Computed values

compound & system & theory & remark & ²⁹Si principal hyperfine coupling constant (smallest in magnitude) [MHz] & ²⁹Si hyperfine parameter A$_2$ (principal values ordered by magnitude) [MHz] & largest-magnitude principal value of the ²⁹Si hyperfine tensor [MHz] \\
\hline
Si & B-Co pair ($\mathrm{B_{Si}}$–$\mathrm{Co_{i}}$), charge 0, spin 1, about C3v symmetry, nucleus: Si with 4 Si at 2.35 to 2.37 Å, 4.4 Å from the atom with the most spin, mean of 6 alike & hybrid DFT (HSE06) & the isotropic part lacks core polarization & -3.75 & -3.90 & -5.16 \\